amorphous InGaZnO4 quenched at 270 K/ps, O atom (bonded to 1 In, 1 Ga and 1 Zn at 1.80 to 2.15 Å), non-defective cell, melt-quench realization 3 / r2SCAN with semicore states (remark: such values missed their lab check; a learned potential made the glass) / C_Q(¹⁷O): 5.58 MHz